Computed values

Formula; Space group; Case; measured; Theory; Remark; Result
CdSiSeTe2; -; sheet, +0.5% uniaxial strain in its plane, at right angles to a shortest lattice vector; -; PBEsol; doubtful; N(E) within ~0.2 eV of EF 0.359 states/eV per atom
Hf4CdAlC2; No. 187; -; -; PBE; -; N(E) within ~0.2 eV of EF 0.448 states/eV per atom
indium; No. 221; -; -; PBE; -; "N(E) within ~0.2 eV of EF 0.574 states/eV per atom; avg. Fermi velocity vF 12.89 10⁵ m/s; elastic stiffness constant C11 70.12 GPa; elastic stiffness constant C12 10.86 GPa; elastic stiffness constant C44 -5.93 GPa"
ZrTi3Si3Ge; No. 6; +3.6% biaxial strain in the (001) plane, other dimensions held; -; LDA; -; N(E) within ~0.2 eV of EF 0.431 states/eV per atom
rock-salt ZrN; Fm-3m; +0.75% uniaxial strain along [001]; -; LDA; -; "N(E) within ~0.2 eV of EF 0.329 states/eV per atom; avg. Fermi velocity vF 10.26 10⁵ m/s"
WPCl; No. 187; -; -; rev-vdW-DF2; -; N(E) within ~0.2 eV of EF 0.671 states/eV per atom
SiC; Pmma; -; -; PBE; -; "N(E) within ~0.2 eV of EF 0.199 states/eV per atom; avg. Fermi velocity vF 7.955 10⁵ m/s"
Li2Ag3In3; No. 8; -1.5% biaxial strain in the (001) plane; -; PBEsol; doubtful: the k-mesh, or the interpolation on it, may be too coarse; N(E) within ~0.2 eV of EF 0.282 states/eV per atom
RuB2; Pmmn; -; -; optB88-vdW; -; N(E) within ~0.2 eV of EF 0.225 states/eV per atom
AuSn4; No. 68; +1.2% uniaxial strain along [001]; -; PBEsol; -; N(E) within ~0.2 eV of EF 0.424 states/eV per atom
Ti2VCu3; No. 156; -; -; AM05; -; N(E) within ~0.2 eV of EF 0.941 states/eV per atom
copper iron selenide; No. 156; +1.5% biaxial strain in the (0001) plane, other dimensions held; -; PBE; -; "N(E) within ~0.2 eV of EF 1.072 states/eV per atom; avg. Fermi velocity vF 1.785 10⁵ m/s; spin polarisation near the Fermi level -39.42 %; maximum atom-resolved spin moment 3.257 Bohr magnetons; E_strained − E_unstrained 3.308 meV atom⁻¹; average in-plane stress (σxx + σyy)/2 (tensile > 0) 1.550 GPa"
Ba2AlTaSe6; No. 123; at 2 GPa; -; LDA; -; N(E) within ~0.2 eV of EF 0.234 states/eV per atom
HfNbC2; No. 123; -; -; PBEsol; -; "N(E) within ~0.2 eV of EF 0.298 states/eV per atom; avg. Fermi velocity vF 7.073 10⁵ m/s"
B33 CuZr; -; -; -; r2SCAN; -; "N(E) within ~0.2 eV of EF 0.893 states/eV per atom; total-energy difference E − E_Cm 9.55 meV atom⁻¹"
B2NAs; No. 12; -1% biaxial strain in the (001) plane; -; vdW-DF-C09; -; N(E) within ~0.2 eV of EF 0.136 states/eV per atom
Sr2AlVO6; P4/mmm; -; -; PBEsol; -; N(E) within ~0.2 eV of EF 0.085 states/eV per atom
LuYOsAu; F-43m; -; -; PBE; -; "N(E) within ~0.2 eV of EF 0.516 states/eV per atom; avg. Fermi velocity vF 6.477 10⁵ m/s"
Ti3MoSi3Ge; No. 6; -; -; PBEsol; doubtful: it relaxed to a cell whose proportions differ from the given one's by over 8%; N(E) within ~0.2 eV of EF 0.583 states/eV per atom
T′-Pr2CuO4; I4/mmm; +2.4% biaxial strain in the (001) plane; unstrained Pr2CuO4 (I4/mmm): ordered moment = 0.4 μB (for Cu, neutron scattering); PBE; -; "N(E) within ~0.2 eV of EF 1.731 states/eV per atom; spin polarisation near the Fermi level 95.18 %; maximum atom-resolved spin moment 1.716 Bohr magnetons; E_strained − E_unstrained 16.42 meV atom⁻¹; average in-plane stress (σxx + σyy)/2 (tensile > 0) 8.251 GPa"
ScGe2GaSe5; P3m1; -; -; vdW-DF-cx; doubtful; N(E) within ~0.2 eV of EF 0.112 states/eV per atom
CoPt2RuSi4; Pm; at 6 GPa; -; PBEsol; -; "N(E) within ~0.2 eV of EF 0.305 states/eV per atom; maximum atom-resolved spin moment 0.000 Bohr magnetons"
VTi3Si3Ge; Pm; on the lattice of ZrTi3Si3Ge; -; PBEsol; -; N(E) within ~0.2 eV of EF 0.590 states/eV per atom
In2GaSe3; No. 164; -; -; PBEsol; -; N(E) within ~0.2 eV of EF 0.388 states/eV per atom
manganese telluride; No. 194; +3% biaxial strain in the (11-20) plane; -; WC; doubtful; N(E) within ~0.2 eV of EF 0.273 states/eV per atom
NbNiAl2; No. 119; +1.5% biaxial strain in the (001) plane; -; PBE; -; "N(E) within ~0.2 eV of EF 0.839 states/eV per atom; E_strained − E_unstrained 4.011 meV atom⁻¹; average in-plane stress (σxx + σyy)/2 (tensile > 0) 2.851 GPa"
WZrTe4; No. 187; on the lattice of WMoTe4; -; optB88-vdW; -; N(E) within ~0.2 eV of EF 0.396 states/eV per atom
AuCu2; No. 227; -; -; PBEsol; -; N(E) within ~0.2 eV of EF 0.332 states/eV per atom
Pd3In3Sn2; No. 160; at 6 GPa; -; PBE; -; N(E) within ~0.2 eV of EF 0.400 states/eV per atom
InAlNSb; No. 160; on the lattice of InGaNSb; -; SCAN; -; N(E) within ~0.2 eV of EF 0.214 states/eV per atom
Ir5Ni; P-6m2; -; -; PBEsol; -; N(E) within ~0.2 eV of EF 1.257 states/eV per atom
VCrMo2N4; No. 164; -3.6% biaxial strain in the (0001) plane; -; PBE; doubtful; "N(E) within ~0.2 eV of EF 0.567 states/eV per atom; E_strained − E_unstrained 55.12 meV atom⁻¹; average in-plane stress (σxx + σyy)/2 (tensile > 0) -28.04 GPa"